DFT results

1. ordered In0.75Ga0.25N (C2/m), under biaxial strain of +1.6% in the (001) plane, other dimensions fixed: PBEsol mean distance to the nearest neighbour 2.205 Å, shortest distance from Ga to its first shell of neighbours 2.110 Å, longest distance from Ga to its first shell of neighbours 2.329 Å
2. Sn4Hf3GeN8 (Pm), +1% biaxial strain in the (100) plane, other dimensions held: LDA mean distance to the nearest neighbour 2.022 Å, shortest distance from Sn to its first shell of neighbours 2.183 Å, longest distance from Sn to its first shell of neighbours 2.280 Å
3. In5Ga3Te8 (C2), +1.6% biaxial strain in the (100) plane, other dimensions held: PBEsol mean distance to the nearest neighbour 2.812 Å, shortest distance from In to its first shell of neighbours 2.814 Å, longest distance from In to its first shell of neighbours 3.247 Å
4. Cd2PI (P3m1), under uniaxial strain of +3% in the [11-20] direction, other dimensions fixed: PBEsol mean distance to the nearest neighbour 2.605 Å, shortest distance from I to its first shell of neighbours 2.979 Å, longest distance from I to its first shell of neighbours 2.997 Å
5. Ca2P (R-3m), -1.5% biaxial strain in the (0001) plane, other dimensions held: r²SCAN+D3(BJ) mean distance to the nearest neighbour 2.802 Å, shortest distance from P to its first shell of neighbours 2.802 Å, longest distance from P to its first shell of neighbours 2.802 Å
6. BaSrZrSnO6 (F-43m), under biaxial strain of +2% in the (001) plane, other dimensions fixed: LDA mean distance to the nearest neighbour 2.226 Å, shortest distance from Sn to its first shell of neighbours 2.029 Å, longest distance from Sn to its first shell of neighbours 2.074 Å
7. AgNaClBr (P3m1), at the lattice parameters of AgCuClBr: PBEsol mean distance to the nearest neighbour 2.440 Å, mean distance from the Na site to its 4 nearest neighbours 2.526 Å
8. PtNiSi2 (Pmn21), at the lattice parameters of PtPdSi2: PBEsol mean distance to the nearest neighbour 2.402 Å, mean distance from the Ni site to its 10 nearest neighbours 2.654 Å
9. PbAl2CGe (P3m1): PBE (remark: doubtful) mean distance to the nearest neighbour 2.362 Å, lattice constant c 9.544 Å, mean distance from the Pb site to its 15 nearest neighbours 3.491 Å
10. gamma′-Fe4C (Pm-3m), +2.4% uniaxial strain along [110], other dimensions held: PBE mean distance to the nearest neighbour 2.046 Å, shortest distance from Fe to its first shell of neighbours 1.881 Å, longest distance from Fe to its first shell of neighbours 2.724 Å
11. PbSi4C4Sn (P3m1), at the lattice parameters of GeSi4C4Sn: PBE mean distance to the nearest neighbour 1.951 Å, mean distance from the Pb site to its 4 nearest neighbours 2.677 Å
12. Cu2GaAlS4 (I-4), on the lattice of Cu2GaAlSe4: PBE mean distance to the nearest neighbour 2.412 Å, mean distance from the S site to its 4 nearest neighbours 2.441 Å
13. MgZn3O4 (Pm), +1.5% biaxial strain in the (010) plane, other dimensions held: r²SCAN mean distance to the nearest neighbour 1.988 Å, shortest distance from Mg to its first shell of neighbours 1.975 Å, longest distance from Mg to its first shell of neighbours 1.990 Å
14. Ga7P6As (R3m), strained +4.5% in shear between [0001] and [1-100]: PBE mean distance to the nearest neighbour 2.380 Å, shortest distance from P to its first shell of neighbours 2.377 Å, longest distance from P to its first shell of neighbours 2.402 Å
15. Sb2GaP2As (Imm2), on the lattice of In2GaP2As: PBE mean distance to the nearest neighbour 2.495 Å, mean distance from the Sb site to its 4 nearest neighbours 2.643 Å
16. FeCoNi (P3m1), +3.6% shear strain between [0001] and [1-100]: PBE mean distance to the nearest neighbour 2.495 Å, shortest distance from Ni to its first shell of neighbours 2.498 Å, longest distance from Ni to its first shell of neighbours 2.534 Å
17. ZrSn3O8 (P2), at the lattice parameters of Sn3GeO8: PBEsol mean distance to the nearest neighbour 1.995 Å, mean distance from the Zr site to its 6 nearest neighbours 2.064 Å
18. Sr2TiZrO6 (P4/mmm), at the lattice parameters of Ca2TiZrO6: r²SCAN mean distance to the nearest neighbour 2.127 Å, mean distance from the Sr site to its 12 nearest neighbours 2.822 Å
19. ordered Mo0.5W0.5Te2 (C2/m), under uniaxial strain of -1.5% in the [010] direction, other dimensions fixed: rVV10 mean distance to the nearest neighbour 2.758 Å, shortest distance from Mo to its first shell of neighbours 2.756 Å, longest distance from Mo to its first shell of neighbours 2.769 Å
20. ordered Ge0.25Si0.75O2 (Immm), under biaxial strain of +2.25% in the (001) plane, other dimensions fixed: PBEsol mean distance to the nearest neighbour 1.806 Å, shortest distance from Si to its first shell of neighbours 1.793 Å, longest distance from Si to its first shell of neighbours 1.872 Å
21. K3TaNb2O9 (P4/mmm), strained +2.25% in shear between [001] and [110]: PBEsol mean distance to the nearest neighbour 2.151 Å, shortest distance from Nb to its first shell of neighbours 1.989 Å, longest distance from Nb to its first shell of neighbours 1.999 Å
22. molybdic oxide (MoO3), free-standing 2D crystal, biaxial strain ε∥ = -1.6%: PBE mean distance to the nearest neighbour 1.764 Å, height between the outermost atoms 6.541 Å, shortest distance from Mo to its first shell of neighbours 1.680 Å, longest distance from Mo to its first shell of neighbours 2.130 Å
23. Ba2CdB6O12 (R-3), strained +3% in shear between [1-100] and [0001]: PBE mean distance to the nearest neighbour 1.542 Å, shortest distance from Ba to its first shell of neighbours 2.787 Å, longest distance from Ba to its first shell of neighbours 3.018 Å
24. SnGe3Se4 (Pm), +1.12% shear strain between [010] and [001]: rev-vdW-DF2 mean distance to the nearest neighbour 2.614 Å, shortest distance from Se to its first shell of neighbours 2.562 Å, longest distance from Se to its first shell of neighbours 2.802 Å
25. ordered Ge0.1875Si0.8125 (Cm), under biaxial strain of +1.6% in the (001) plane, other dimensions fixed: PBE mean distance to the nearest neighbour 2.400 Å, shortest distance from Ge to its first shell of neighbours 2.439 Å, longest distance from Ge to its first shell of neighbours 2.513 Å
26. Mn3Si (Pm-3m), on the lattice of Ni3Si: PBEsol mean distance to the nearest neighbour 2.448 Å, mean distance from the Mn site to its 12 nearest neighbours 2.448 Å
27. CaLa2TiO6 (P21/c), under uniaxial strain of +1.5% in the [010] direction, other dimensions fixed: PBEsol mean distance to the nearest neighbour 2.089 Å, shortest distance from La to its first shell of neighbours 2.367 Å, longest distance from La to its first shell of neighbours 2.966 Å
28. ordered ZrSi0.5Ge0.5 (Pmn21), under biaxial strain of -3% in the (001) plane, other dimensions fixed: PBEsol mean distance to the nearest neighbour 2.566 Å, shortest distance from Zr to its first shell of neighbours 2.649 Å, longest distance from Zr to its first shell of neighbours 2.928 Å
29. ordered AlSb0.75P0.25 (P-43m), at the lattice parameters of Al4As3P: PBEsol mean distance to the nearest neighbour 2.360 Å, mean distance from the Sb site to its 4 nearest neighbours 2.492 Å
30. La2PbS4 (I-42d), under uniaxial strain of +3% in the [110] direction, other dimensions fixed: PBE mean distance to the nearest neighbour 2.918 Å, shortest distance from Pb to its first shell of neighbours 3.002 Å, longest distance from Pb to its first shell of neighbours 3.281 Å
31. Cr2PBr2I (Pmm2), +3% shear strain between [100] and [001]: rev-vdW-DF2 mean distance to the nearest neighbour 2.488 Å, shortest distance from P to its first shell of neighbours 2.332 Å, longest distance from P to its first shell of neighbours 2.338 Å
32. Mn3Ni3Sn2 (Amm2), under biaxial strain of +2.4% in the (001) plane, other dimensions fixed: PBEsol mean distance to the nearest neighbour 2.536 Å, shortest distance from Ni to its first shell of neighbours 2.498 Å, longest distance from Ni to its first shell of neighbours 2.912 Å